Calculated properties

r²SCAN run on Y₂Au₂Al [Cmmm, orthorhombic] finished: density = 8.847 g/cm³, average nearest-neighbor distance ⟨d_NN⟩ = 2.789 angstrom, a = 4.530 angstrom, length of lattice vector b = 13.97 angstrom, unit-cell parameter c = 3.551 angstrom, average distance from the Al site to its 2 nearest neighbors = 2.641 angstrom
PBEsol run on Sr₂TiNbO₆ [I4/m, tetragonal] finished: density = 5.535 g/cm³, average nearest-neighbor distance ⟨d_NN⟩ = 2.111 angstrom, a = 5.579 angstrom, unit-cell parameter c = 7.943 angstrom, average distance from the Ti site to its 6 nearest neighbors = 1.972 angstrom